Simulation summary

Crystal  Case  Functional  Remark  Result
adsorbed molybdenum cluster of 3 atoms on clean RuAl(110)  most favorable lying-down configuration  DFT-PBEsol  -  closest Mo···Mo contact within the cluster 2.32 Å; shortest distance to a surface Ru atom 2.38 Å; sum of the Bader charges of the cluster atoms 0.02 e; Hirshfeld-partitioned net spin moment on the supported cluster 0.0 Bohr magnetons; E_adh, frozen free-cluster reference (positive = bound) 11.45 eV
Mo4/MoS2 monolayer, freestanding, with 1 in 16 top S atoms vacant  most favorable lying-down configuration  r2SCAN+rVV10  the flat form isn't level  closest Mo···Mo contact within the cluster 2.15 Å; shortest distance to a surface S atom 2.38 Å; sum of the Bader charges of the cluster atoms 1.37 e; Hirshfeld-partitioned net spin moment on the supported cluster 0.0 Bohr magnetons; E_adh, frozen free-cluster reference (positive = bound) 6.96 eV
adsorbed molybdenum cluster of 5 atoms on clean TiC(100)  most stable 3D or vertical isomer  r2SCAN+rVV10  -  closest Mo···Mo contact within the cluster 2.49 Å; shortest distance to a surface C atom 1.99 Å; sum of the Bader charges of the cluster atoms 1.02 e; Hirshfeld-partitioned net spin moment on the supported cluster 0.0 Bohr magnetons; E_adh, frozen free-cluster reference (positive = bound) 12.05 eV
cluster of 4 molybdenum atoms on the (101) face of α-cristobalite SiO2 bearing 4.9 silicon-bound CH3 groups per square nanometer  most stable 3D or vertical isomer  r2SCAN+rVV10  -  closest Mo···Mo contact within the cluster 2.16 Å; shortest distance to a surface O atom 2.34 Å; sum of the Bader charges of the cluster atoms 0.21 e; Hirshfeld-partitioned net spin moment on the supported cluster 0.0 Bohr magnetons; E_adh, frozen free-cluster reference (positive = bound) 1.51 eV